DFT results

We ran HSE on the V_{C}-B_{C} associate in 3C-CSi (space group F-43m) (3C polytype, charge 0, spin 1/2, about Cs symmetry, nucleus: Si with 2 C at 1.86 to 1.87 Å and 1 B at 1.92 Å, 3.0 Å from the atom with the most spin) and found that its ∫(ρ↑ − ρ↓) dV over the atom's Voronoi cell is 0.133 electrons, its PAW-sphere s spin population of the atom is 0.011 electrons, its p-projected spin magnetization within the atom's PAW sphere is 0.035 electrons and its d-projected spin magnetization within the atom's PAW sphere is 0.008 electrons. We ran HSE on the O_{i}-P_{Ge} associate in zinc-blende GeSi (an ordered alloy, charge 0, spin 1/2, about Cs symmetry, nucleus: Si with 1 P at 2.31 Å and 3 Ge at 2.39 to 2.41 Å, 2.31 Å from the atom with the most spin) (remark: this charge is never the stable one; probably depends on the cell's size; sensitive to the k-mesh) and found that its ∫(ρ↑ − ρ↓) dV over the atom's Voronoi cell is 0.051 electrons, its PAW-sphere s spin population of the atom is 0.003 electrons, its p-projected spin magnetization within the atom's PAW sphere is 0.009 electrons and its d-projected spin magnetization within the atom's PAW sphere is 0.003 electrons.